DFT results

At the PBEsol level, the (110) surface plane of CoSn₄ [I4₁/acd] (slab thickness = 4.3 Å) shows a surface energy of 0.77 J/m2.
According to r2SCAN, neutral interstitial tin in FeMgO₆Sn₂ [R3] (supercell size: 40 atoms) has a largest shift of a host atom of 1.460 Å.
At the PBEsol level, the (110) surface plane of Ru₂TaTi₃ [P4/mmm] (slab thickness = 8.6 Å) shows a density of states within about 0.2 eV of the Fermi level of 0.775 states/eV per atom.
According to vdW-DF-cx, neutral interstitial zirconium in Hf₂RhZr [P4/mmm] (32-atom supercell, referenced to the pure elements) (remark: doubtful: it includes the strain energy of another functional's geometry) has a formation energy of 3.45 eV.